First-principles data

Formula & Space group & Functional & Result \\
\hline
cubic Rb$_{7}$NaSi$_{8}$ & No. 205 & r²SCAN & m$_{e}$* (DOS) 5.7 m_e; 300 K effective density of conduction-band states N$_{C}$ 3.4e+20 cm^-3; energy separation between the two lowest conduction bands 0.00 eV; hole effective mass 16 m_e; hole DOS mass m$_{dh}$ 15 m_e; valence band effective density of states N$_{v}$ at 300 K 1.4e+21 cm^-3 \\
tetragonal CoNi$_{12}$Al$_{3}$ & No. 123 & r²SCAN & Co 3d PDOS at E$_{F}$ (states/eV/Co atom) 1.05; Ni 3d PDOS at E$_{F}$ (states/eV/Ni atom) 0.58; Al 3p PDOS at E$_{F}$ (states/eV/Al atom) 0.14 \\
hexagonal ThCuSi & No. 187 & r²SCAN & per-atom electron population of the occupied Si(3p) states 3.1; barycentre of the filled part of the Si 3p band referenced to the Fermi energy -2.58 eV \\
orthorhombic LaPt$_{2}$Al$_{5}$ & No. 71 & r²SCAN & per-atom electron population of the occupied La(5d) states 2.1; barycentre of the filled part of the La 5d band referenced to the Fermi energy -2.59 eV; per-atom electron population of the occupied La(4f) states 0.2; barycentre of the filled part of the La 4f band referenced to the Fermi energy -1.65 eV; per-atom electron population of the occupied Pt(5d) states 9.0; barycentre of the filled part of the Pt 5d band referenced to the Fermi energy -4.61 eV \\